Computed values

HSE06 on r2SCAN+rVV10 geometries gives ZrO2:Sc (6.25 cat%) in the monoclinic P21/c phase with compensating V_O on 1.56% of sites (epitaxial constraint: polar phase (111), biaxial strain 0%, orientation of lowest energy for this phase, 1 SQS, Zr30Sc2O63) (remark: not checked against measurements; the monoclinic phase is strongly distorted) an energy referenced to the polar Pca21 film of 16.7 meV per formula unit. HSE06 on r2SCAN+rVV10 geometries predicts that magnesium-doped Hf0.5Zr0.5O2 in the polar Pca2_1 phase, Mg on 3.12% of cation sites with compensating V_O on 1.56% of O sites (epitaxial constraint: polar phase (111), biaxial strain +1%, orientation of lowest energy for this phase, 1 SQS, Zr16Hf15MgO63) (remark: not checked against measurements) has an energy referenced to the polar Pca21 film of 0.0 meV per formula unit. r2SCAN+rVV10 predicts that polar orthorhombic (Pca21) HfO2 with Ca on 3.12% of the cation sites and compensating vacancies on 1.56% of the O sites (clamped to the polar phase's (001) plane at 0% biaxial strain, in its own lowest orientation, one quasi-random Hf31CaO63 cell) (remark: not checked against measurements) has an energy referenced to the polar Pca21 film of 0.0 meV per formula unit. LDA predicts that yttrium-doped Hf0.5Zr0.5O2 in the polar Pca2_1 phase, Y on 6.25% of cation sites with compensating V_O on 1.56% of O sites (epitaxial constraint: polar phase (001), biaxial strain +1%, orientation of lowest energy for this phase, 1 SQS, Hf15Zr15Y2O63) (remark: not checked against measurements) has an energy referenced to the polar Pca21 film of -5.1 meV per formula unit. HSE06 on r2SCAN+rVV10 geometries gives Mg-doped orthorhombic Pbcn HfO2 with 3.12% of cation sites doped and charge-compensating O vacancies on 1.56% of O sites (epitaxial constraint: polar phase (001), biaxial strain 0%, orientation of lowest energy for this phase, 1 SQS, Hf31MgO63) (remark: not checked against measurements) an energy referenced to the polar Pca21 film of 23.1 meV per formula unit. r2SCAN+rVV10 gives the non-polar Pbcn phase of HfO2 with 6.25% of the cations replaced by Ce (epitaxial constraint: polar phase (001), biaxial strain +2%, orientation of lowest energy for this phase, 1 SQS, Hf30Ce2O64) (remark: not checked against measurements) an energy referenced to the polar Pca21 film of 119.1 meV per formula unit. r²SCAN predicts that Ba-doped antipolar orthorhombic Pbca HfO2 with 3.12% Ba on the cation sites and 1.56% charge-compensating O vacancies on the O sites (epitaxial constraint: polar phase (111), biaxial strain -1%, orientation of lowest energy for this phase, 1 SQS, Hf31BaO63) (remark: not checked against measurements) has an energy referenced to the polar Pca21 film of -22.4 meV per formula unit. GGA-PBEsol predicts that titanium-doped Hf0.5Zr0.5O2, antipolar orthorhombic phase (Pbca), dopant concentration 6.25% of cation sites (epitaxial constraint: polar phase (111), biaxial strain -1%, orientation of lowest energy for this phase, 1 SQS, Hf15Zr15Ti2O64) (remark: not checked against measurements) has an energy referenced to the polar Pca21 film of -15.7 meV per formula unit. LDA predicts that Ge-doped monoclinic Hf0.5Zr0.5O2 (P21/c) with 6.25% of cation sites substituted (epitaxial constraint: polar phase (001), biaxial strain -2%, orientation of lowest energy for this phase, 1 SQS, Hf15Zr15Ge2O64) (remark: not checked against measurements) has an energy referenced to the polar Pca21 film of -39.6 meV per formula unit. r2SCAN+rVV10 gives t-HfO2 (P42/nmc) (lattice-matched to the polar phase's (011) plane under -3% biaxial strain, in its own preferred orientation by energy) (remark: this method missed its lab check; the tetragonal cell is distorted, and is tetragonal only on average) an energy referenced to the polar Pca21 film of -38.8 meV per formula unit. LDA gives Hf0.5Zr0.5O2 in space group Pca2₁ (No. 29) (epitaxial constraint: polar phase (001), biaxial strain +1%, orientation of lowest energy for this phase, 1 SQS, Hf16Zr16O64) (remark: not checked against measurements) an energy referenced to the polar Pca21 film of -3.8 meV per formula unit. r2SCAN+rVV10 gives monoclinic (P21/c) Hf0.5Zr0.5O2 with Ga on 6.25% of the cation sites and compensating vacancies on 1.56% of the O sites (clamped to the polar phase's (001) plane at -1% biaxial strain, in its own lowest orientation, one quasi-random Hf15Zr15Ga2O63 cell) (remark: not checked against measurements) an energy referenced to the polar Pca21 film of -25.1 meV per formula unit.